We ran r2SCAN on ScCo6Zn6 (Immm) and found that its d_NN(Co–Co) is 2.42 Å, its nearest-neighbour Co–Zn distance is 2.48 Å and its nearest-neighbour Sc–Zn distance is 2.80 Å.
When CsRbV2O6 (C2/c) is calculated with r2SCAN, the nearest-neighbour V–O distance is 1.63 Å, the nearest-neighbour Cs–O distance is 3.00 Å and the nearest-neighbour Rb–O distance is 3.00 Å.
We ran r2SCAN+rVV10 on C12H10Cl2N2O4Pd (P-1) and found that its nearest-neighbour H–O distance is 1.01 Å, its nearest-neighbour H–C distance is 1.08 Å, its nearest-neighbour C–O distance is 1.23 Å, its nearest-neighbour N–C distance is 1.34 Å, its d_NN(C–C) is 1.38 Å and its nearest-neighbour N–Pd distance is 2.01 Å.
We ran r2SCAN on TaNiB (Pnma) and found that its nearest-neighbour Ni–B distance is 2.13 Å and its nearest-neighbour Ta–B distance is 2.39 Å.
We ran r2SCAN on HfTiAg2Ge4 (P4mm) and found that its d_NN(Ag–Ag) is 2.69 Å, its d_NN(Ge–Ge) is 2.69 Å, its nearest-neighbour Ag–Ge distance is 2.74 Å, its nearest-neighbour Ti–Ge distance is 2.76 Å and its nearest-neighbour Hf–Ge distance is 2.78 Å.
We ran r2SCAN on RbLi4Zn3F12 (Im-3) and found that its nearest-neighbour Zn–F distance is 1.91 Å, its nearest-neighbour Li–F distance is 2.03 Å and its nearest-neighbour Rb–F distance is 2.79 Å.
When NaTl2VCl6 (C2/m) is calculated with r2SCAN+U+rVV10, the nearest-neighbour V–Cl distance is 2.39 Å, the nearest-neighbour Na–Cl distance is 2.70 Å and the nearest-neighbour Tl–Cl distance is 3.20 Å.
When Sr2CaZn6 (P6/mmm) is calculated with r2SCAN, the d_NN(Zn–Zn) is 2.54 Å, the nearest-neighbour Ca–Zn distance is 3.29 Å and the nearest-neighbour Sr–Zn distance is 3.33 Å.
We ran r2SCAN on Y2MgRu2 (C2/c) and found that its d_NN(Ru–Ru) is 2.43 Å, its nearest-neighbour Mg–Ru distance is 2.72 Å and its nearest-neighbour Y–Ru distance is 2.94 Å.
We ran r2SCAN on SrCuZn (P-6m2) and found that its nearest-neighbour Cu–Zn distance is 2.50 Å and its nearest-neighbour Sr–Cu distance is 3.32 Å.
When ScVRu2 (Fm-3m) is calculated with r2SCAN, the nearest-neighbour Sc–Ru distance is 2.67 Å and the nearest-neighbour V–Ru distance is 2.67 Å.
We ran r2SCAN on SrInAlGe2 (P3m1) and found that its nearest-neighbour Al–Ge distance is 2.65 Å, its nearest-neighbour In–Ge distance is 2.65 Å and its nearest-neighbour Sr–Ge distance is 3.20 Å.
We ran r2SCAN+rVV10 on C17H12Cl2N2O2Pb (P-1) and found that its nearest-neighbour H–C distance is 1.08 Å, its nearest-neighbour C–O distance is 1.26 Å, its nearest-neighbour N–C distance is 1.34 Å, its d_NN(C–C) is 1.38 Å, its nearest-neighbour C–Cl distance is 1.74 Å and its nearest-neighbour H–Cl distance is 2.43 Å.
We ran r2SCAN+rVV10 on SrZr4Se8 (R-3m) and found that its nearest-neighbour Zr–Se distance is 2.68 Å and its nearest-neighbour Sr–Se distance is 3.01 Å.
When MgMn6As4 (P-6m2) is calculated with r2SCAN, the nearest-neighbour Mn–As distance is 2.45 Å and the nearest-neighbour Mg–As distance is 2.93 Å.
We ran r2SCAN on RbZn13 (Fm-3c) and found that its d_NN(Zn–Zn) is 2.58 Å and its nearest-neighbour Rb–Zn distance is 3.56 Å.